formula  space group  theory  unit-cell parameter a [Å]  experiment
Ni  Fm-3m  DFT-PBEsol  3.465  a = 3.52 Å (cubic, 300 K)